Simulation summary

According to r²SCAN on HSE06 geometries, a vacancy on the O sublattice (VO) in hexagonal La2O3 (P-3m1, trigonal) (charge -2, spin 1, on the O site with 4 La at a mean 2.39 Å, about C3v symmetry, nucleus: La with 7 O at 2.36 to 2.78 Å, 5.43 Å from the atom with the most spin, mean of 3 alike) (remark: hardly checked against measurements for such a metal; the orbital term is left out, and may be large; the isotropic part lacks core polarization) has an isotropic hyperfine constant a_iso of ¹³⁹La of -8.82 MHz and an axial component T of the ¹³⁹La A-tensor (A∥ = a_iso + 2T) of 1.13 MHz.